Compound & Symmetry & Theory & Plasma frequency [eV] & Rms Fermi velocity [×10⁵ m/s] & Resistivity times mean free path [×10⁻¹⁶ Ω m²] & Lowest plasma frequency [eV] & Highest plasma frequency [eV] & Resistivity times mean free path along best axis [×10⁻¹⁶ Ω m²] \\
\hline
Sr$_{3}$Sc$_{2}$In$_{9}$ & Immm & DFT (r2SCAN) & 2.74 & 4.27 & 30.3 & 2.62 & 2.91 & 29.3 \\
HfZr$_{5}$N$_{5}$ & C2/m & DFT (r2SCAN) & 4.22 & 4.65 & 14.8 & 3.29 & 4.75 & 12.6 \\